Calculated properties

N* on Al/Co-terminated CoAl(110) bearing 4.4 N* per nm², 0.91 nm² cell by r2SCAN+rVV10//rev-vdW-DF2 (remark: the same calculation in rev-vdW-DF2 missed its lab check on clean surfaces; the program warned about an electronic state; the layer rearranges into a higher form than its reference, and a lower one may exist; the slab's lower magnetic state isn't used) -> formation energy w.r.t. NH3(g) + H2(g) 0.81 eV, shift in adsorption energy vs. the clean surface (positive if weaker) 0.78 eV
interstitial In near the interface of amorphous HfO2 on amorphous In3GaZn2O8, 2.3 Å into the amorphous In3GaZn2O8 from interface 1, bonded to 5 O at charge +3, bonded to 1 In + 4 O at charge +1 by DFT-r2SCAN (remark: one site in one model; one charge is only metastable; the glass itself may hold the carrier; includes a wider rearrangement of the stack; the same calculation in HSE06 missed its lab check) -> E(+3/+1) − E_V, with E_V of amorphous In3GaZn2O8 1.44 eV
a-In–Ga–Zn–O with cation ratio In:Ga:Zn = 2:1:3, O atom (bonded to 2 Ga and 1 Zn at 1.82 to 2.09 Å), defect-free, quenched sample 7 by HSE06 on r2SCAN geometries (remark: such values missed their lab check; a learned potential made the glass) -> ¹⁷O C_Q 5.69 MHz
gaseous Ru(dmae)2, name: bis(2-dimethylaminoethoxo)ruthenium by binary-encounter-Bethe (BEB) theory on G0W0 levels//ωB97X-D3(BJ) (remark: not checked against measurements; a ground state's spin is unsure) -> total electron-impact ionization cross section at 50 eV 39.3 Å², total electron-impact ionization cross section at 70 eV 41.5 Å², total electron-impact ionization cross section at 100 eV 40.5 Å², total electron-impact ionization cross section at 200 eV 32.4 Å², total electron-impact ionization cross section at 500 eV 19.1 Å², total electron-impact ionization cross section at 1000 eV 11.6 Å²